Simulation summary

Within r2SCAN, a Zn atom (bonded to 3 O; to 4 O without the defect; 1.74 Å from the defect) at an O vacancy (charge 0; the missing O was bonded to 1 In, 1 Ga and 2 Zn; nearest metals Ga at 1.7 Å, Zn at 1.7 Å, In at 1.8 Å, Zn at 2.3 Å and In at 3.4 Å) in amorphous phase of In-Ga-Zn-O with 1:1:2 cation stoichiometry (remark: such values missed their lab check; a learned potential made the glass) is found to have a nuclear quadrupole coupling constant C_Q of ⁶⁷Zn of -19.2 MHz and a ηQ of 0.37.
Within ωB97M-V//ωB97X-D3(BJ), gaseous Ru(SiH3)(CO) (name: carbonyl(silyl)ruthenium) (remark: not checked against measurements; a ground state's spin is unsure) is found to have an adiabatic electron affinity EA_ad of 1.19 eV.
Within r²SCAN+rVV10//rev-vdW-DF2, the step acac → CH3C(O)CC(CH3)O + H with all species adsorbed on iridium (111) (acac: acetylacetonate) (remark: not checked against measurements) is found to have an energy of reaction with all species adsorbed separately of -0.48 eV.
Within rev-vdW-DF2 with HSE06 band edges, substitutional oxygen (O_C) in diamond (C) (with the pure elements as reservoirs) (remark: a lower state may be missing; not checked against measurements) is found to have a formation energy for EF in the middle of the band gap of 5.22 eV and a most stable charge state with the Fermi level at midgap of 0.00 e.
the gas-phase dissociative ionization e⁻ + AlMe(nBu) → AlMe⁺ + nBu + 2 e⁻ was studied in r²SCAN-D4//ωB97X-D3(BJ) (remark: not checked against measurements), where its minimum energy thermochemically required for the reaction at 0 K equals 9.35 eV.
The reaction SiH2CH3* + H* → SiH2* + CH4(g) (elimination from an adsorbed fragment; the group's CH3 leaves with the other site's H) at neighbouring atoms of two dimers in one row (Si-SiH2CH3 and Si-H) on otherwise H-passivated Si(001)-2×1 surface (2.36 nm² cell) was studied in rev-vdW-DF2//r²SCAN+rVV10 (remark: not checked against measurements), where its activation barrier equals 2.73 eV.
An O atom (bonded to 1 In, 1 Ga and 1 Zn at 1.86 to 2.09 Å) in amorphous phase of In-Ga-Zn-O with 2:2:1 cation stoichiometry (defect-free, quenched sample 6) was studied in HSE06 on r²SCAN geometries (remark: such values missed their lab check; a learned potential made the glass), where its ¹⁷O quadrupole coupling constant (C_Q) equals 3.10 MHz.
Within ωB97M-V//PBE0-D3(BJ), the gas-phase reaction Ru(triaz)3 → Ru(triaz)2 + triaz (triaz: 1,3-diisopropyltriazenido) (remark: not checked against measurements) is found to have a bond dissociation energy at 298 K (as an enthalpy) of 309.6 kJ mol⁻¹, a Gibbs free energy of reaction at 298 K and 1 bar of 233 kJ mol⁻¹, a Gibbs free energy of reaction at 500 K and 1 bar of 181 kJ mol⁻¹ and a Gibbs free energy of reaction at 700 K and 1 bar of 129 kJ mol⁻¹.